Calculated properties

compound, case, theory, max. displacement in the slab as the TiCl group gets clear [Å]
initially adsorbate-free TiN(100) slab with Cl added at an areal density of 8.4 nm⁻², "recoil ejection of TiCl from the surface, single 10.87 eV recoil event, entire TiCl fragment knocked perpendicularly away from the surface, initially held by 5 Ti–N bonds with its Ti atom 2.21 Å lower than the highest atom, lateral cell area 0.71 nm², 0 K", r2SCAN molecular dynamics, 0.76